crystal	symmetry	case	method	substitution energy [eV]
Cd5ZnTe6	R3	tellurium-site selenium (site 3 of 4), 1/12 substitution	DFT (PBEsol)	-0.36